Calculated properties

According to DFT-PBEsol, Ca4GeTe4Se (space group I4, #79) has an enthalpy of formation of -1.36 eV atom⁻¹.
At the DFT-r2SCAN level, Ba4FeCuO4F4 (space group Cmmm, #65) shows an enthalpy of formation of -2.96 eV atom⁻¹.
According to r2SCAN+SOC, Nb2WSi3Ge3 (space group C2, #5) has an enthalpy of formation of -0.26 eV atom⁻¹.
At the GAM level, Si11Ge (space group C2) shows an enthalpy of formation of 0.26 eV atom⁻¹.
At the DFT-PBEsol level, InAuNiSn (space group C2/m) shows an enthalpy of formation of -0.24 eV atom⁻¹.
At the PET-OMat-S (machine-learned potential) level, Pd4Ni4Pt (space group I4/mmm) shows an enthalpy of formation of 0.00 eV atom⁻¹.
At the DFT-r2SCAN level, Mg8CuAuO10 (space group P4/m) shows an enthalpy of formation of -2.39 eV atom⁻¹.
At the MACE-MPA-0 (machine-learned potential) level, LaScO3 (space group R3c) shows an enthalpy of formation of -3.67 eV atom⁻¹.
At the HSE06+D3(BJ) level, a two-dimensional (2D) nanosheet of PdSnSe4 (space group P2/m, #10) (layer number N = 1) (remark: doubtful: it includes the strain energy of another functional's geometry) shows an enthalpy of formation of -0.21 eV atom⁻¹.
According to optB86b-vdW, Hf2VS4Se2 (space group C2/m, #12) (remark: doubtful: it includes the strain energy of another functional's geometry) has an enthalpy of formation of -1.33 eV atom⁻¹.
At the DFT-r2SCAN level, Ag2ZnSiS2Te2 (space group Fmm2, #42) shows an enthalpy of formation of -0.34 eV atom⁻¹.
According to r2SCAN+rVV10, Ge2Sn2Se3Te (space group Amm2, #38) has an enthalpy of formation of -0.21 eV atom⁻¹.
According to DFT (LDA), KRhTe2 (space group P-3m1, #164) (remark: doubtful: it includes the strain energy of another functional's geometry) has an enthalpy of formation of -0.64 eV atom⁻¹.
According to PET-OMAD-S (machine-learned potential), SrMgAu2Zn2 (space group P-3m1) has an enthalpy of formation of -0.51 eV atom⁻¹.
At the AM05 level, Cs2BaCd2S4 (space group C2/m) (remark: doubtful: it includes the strain energy of another functional's geometry) shows an enthalpy of formation of -1.13 eV atom⁻¹.
According to OFR2, Cr3W3Pt2 (space group R32, #155) (remark: doubtful: it includes the strain energy of another functional's geometry) has an enthalpy of formation of 0.00 eV atom⁻¹.
According to DFT-r2SCAN, Sr5Nb4O15 (space group P-3m1, #164) has an enthalpy of formation of -3.25 eV atom⁻¹.
At the DFT-r2SCAN level, HfWSi (space group Pnma) shows an enthalpy of formation of -0.66 eV atom⁻¹.
At the DFT-r2SCAN level, MnAsS4 (space group C2/m, #12) (remark: doubtful: it includes the strain energy of another functional's geometry) shows an enthalpy of formation of -0.43 eV atom⁻¹.
According to r2SCAN+D3(BJ), LiYI4 (space group P2/m) has an enthalpy of formation of -1.80 eV atom⁻¹.
According to r2SCAN+SOC, Ti4Hf3C3N4 (space group I4mm, #107) (remark: doubtful: it includes the strain energy of another functional's geometry) has an enthalpy of formation of -1.55 eV atom⁻¹.
At the DFT-PBEsol level, HfNb2TiO8 (space group Cmm2, #35) shows an enthalpy of formation of -2.92 eV atom⁻¹.
At the DFT-PBEsol level, Sr6Te5Se (space group C2/m, #12) shows an enthalpy of formation of -1.78 eV atom⁻¹.
At the DFT-PBEsol level, Zr2Sn (space group P63/mmc, #194) shows an enthalpy of formation of -0.56 eV atom⁻¹.